DFT results

At the SevenNet-0 (machine-learned potential) level, ZnS [P63mc] (+3% biaxial strain in the (0001) plane, other dimensions held) shows an elastic strain energy of 18.23 meV atom⁻¹ and a mean biaxial stress (tension positive) of 4.505 GPa. At the r2SCAN level, Fe4Ag5 [I4/mmm] shows a mean atomic volume of 15.3 Å3/atom.